First-principles data

formula & symmetry & method & result & experiment \\
\hline
LiYSe2 & R-3m & r²SCAN & density 4.54 g/cm³; energy above competing phases -51 meV/atom; cohesive energy 4.65 eV/atom & - \\
rhombohedral aluminum hydroxide & No. 161 & r2SCAN+U+rVV10 & density 2.74 g/cm³ & Al(OH)3 (gibbsite, P21/c): density 2.42 g/cm³ (X-ray density) \\
monoclinic ZnBe$_{2}$MoN$_{4}$ & No. 7 & r²SCAN & density 4.98 g/cm³; cohesive energy 4.94 eV/atom & - \\
hexagonal YPtSi & No. 189 & r²SCAN & density 9.23 g/cm³; energy above competing phases 159 meV/atom; cohesive energy 5.96 eV/atom; states at Fermi level 0.27 per eV per atom & - \\
orthorhombic KFePdF$_{6}$ & No. 51 & r2SCAN+U & density 3.86 g/cm³; energy above competing phases 32 meV/atom & - \\
Ag2Mn3F12 & C2 & GGA-PBE & density 4.09 g/cm³; energy above competing phases 46 meV/atom; cohesive energy 3.85 eV/atom; states at Fermi level 0.02 per eV per atom & - \\
monoclinic Mn$_{3}$F$_{8}$ & No. 3 & r2SCAN+U & density 3.67 g/cm³; energy above competing phases 23 meV/atom & - \\
BaMn2O3 & Immm & r²SCAN & density 5.85 g/cm³; energy above competing phases 9 meV/atom; cohesive energy 5.08 eV/atom & - \\
orthorhombic RaSiN$_{2}$ & No. 64 & r²SCAN & density 7.24 g/cm³; energy above competing phases -150 meV/atom; cohesive energy 5.19 eV/atom & - \\
KI3 & Amm2 & r²SCAN & density 3.45 g/cm³; energy above competing phases 30 meV/atom; cohesive energy 2.00 eV/atom & - \\
orthorhombic Ba$_{2}$Sb$_{3}$ & No. 69 & GGA-PBE & density 5.75 g/cm³; energy above competing phases 26 meV/atom; cohesive energy 3.22 eV/atom; states at Fermi level 0.44 per eV per atom & - \\
hexagonal Co$_{3}$Ni & No. 194 & r²SCAN & density 9.22 g/cm³; energy above competing phases -15 meV/atom; cohesive energy 4.73 eV/atom; states at Fermi level 0.50 per eV per atom & - \\
orthorhombic titanium oxybromide & No. 59 & r2SCAN+rVV10 & density 4.28 g/cm³; cohesive energy 5.50 eV/atom & density 4.24 g/cm³ (orthorhombic, X-ray diffraction) \\
vysotskite (palladium sulfide) & - & r²SCAN & density 6.61 g/cm³; energy above competing phases -128 meV/atom; cohesive energy 3.99 eV/atom & density 6.6 g/cm³ (298 K), cohesive energy 3.8 eV per atom \\
rhombohedral silver tantalate & No. 148 & r²SCAN & density 8.23 g/cm³; energy above competing phases 23 meV/atom; cohesive energy 6.08 eV/atom & AgTaO3 (perovskite type): density 9.244 g/cm³ (X-ray cell volume) \\
cubic VTc & No. 227 & r²SCAN & density 8.95 g/cm³; energy above competing phases 174 meV/atom; cohesive energy 5.74 eV/atom; states at Fermi level 0.46 per eV per atom & - \\